First-principles data

Pd5Au in Cmmm by r²SCAN → a-axis length 3.963 angstrom, cell parameter along the b axis 11.84 angstrom, lattice parameter c 3.924 angstrom, D_calc 13.15 g/cm^3, average nearest-neighbor distance 2.770 angstrom, minimum nearest-neighbour distance 2.760 angstrom
Sc5CoAg4 in P4/mmm, (110)-oriented surface, 9.2 Å thick film by HSE (remark: doubtful: it includes the strain energy of another functional's geometry) → surface energy per unit area 1.30 J/m2
kesterite Cu2ZnGeTe4, P-for-Cu substitution (P(Cu)) (site 2 of 2), 1 out of 8 by LDA (remark: doubtful: it includes the strain energy of another functional's geometry) → substitution energy E_sub 2.33 eV
Cd4ZnS5 in I-4 by r²SCAN → formation enthalpy -0.83 eV/atom
In4AlP2As3 in Cm, (010)-oriented surface, 6.3 Å thick film by GGA-PBEsol → ionization energy 5.17 eV
Sr2ZnO2I2, sheet by r²SCAN → a-axis length 4.126 angstrom, height difference Δz between the highest and lowest atoms 6.605 angstrom
Ti2InN, (11-20)-oriented slab, ≈9-Å-thick layer with the outermost In substituted by Sc, indices in the ordered crystal's lattice basis by HSE → magnetic moment 0.25 μB per atom
GeSi13 in P1 by GGA-PBEsol → computed widest band gap in the vicinity of the Fermi level 0.449 eV, computed energy of the lowest unoccupied state relative to the highest occupied state 0.449 eV
Ba4TeSe3 in Im-3m by WC (remark: doubtful: it includes the strain energy of another functional's geometry) → formation enthalpy -1.83 eV/atom
Ni2CuSn4 in R-3m by r²SCAN → a-axis length 4.177 angstrom, lattice parameter c 25.90 angstrom, D_calc 8.347 g/cm^3, average nearest-neighbor distance 2.574 angstrom, minimum nearest-neighbour distance 2.496 angstrom
LiYPo2 in R-3m by GGA-PBEsol → computed widest band gap in the vicinity of the Fermi level 0.550 eV, computed energy of the lowest unoccupied state relative to the highest occupied state 0.550 eV
MgAg2TiS4 in I-4, Br-for-S substitution (Br(S)), 1 out of 16 by PBEsol+SOC → total magnetic moment per cell 0.998 μ_B, largest local spin magnetic moment μ_spin 0.645 μ_B, maximum magnitude of the site-projected orbital moment 0.028 μ_B
Cd4AsSe2I in I-42m, (100) surface, 15.6 Å film by HISS → E_vac − E_CBM 3.66 eV
Ru6GeSi5 in Pmmm, neutral Ru vacancy (14-fold site), 24-atom cell by GGA-PBEsol → electronic DOS in a window of about ±0.4 eV centered on the Fermi energy 0.281 states/eV per atom
rock-salt potassium bromide by mTASK → median energy of optical transitions 13.62 eV
Hf6Ga2N in P-3m1 by r²SCAN → average volume per atom 18.1 Å³/atom